First-principles data

Q: What does PBEsol on rescaled r²SCAN geometries give for a free-standing 0.72 nm thick (0001) film of TaN (P-6m2) (5 atomic layers, both faces Ta-terminated, with 6.7 O atoms/nm² adsorbed in an ordered layer on the top face, 300 K, current along [11-20]) (remark: not checked against measurements; a slightly lower magnetic state may exist; for the clean film: functionals differ widely on its moments)?
A: The ballistic conductance relative to the clean film along the same crystal direction is 0.934.

Q: What does r²SCAN-D4//PBE0-D3(BJ) give for the gas-phase reaction SiCl3(acac) → SiCl3 + acac (acac: acetylacetonato) (remark: not checked against measurements)?
A: The ΔH_diss(298 K) of the bond is 382.2 kJ mol⁻¹.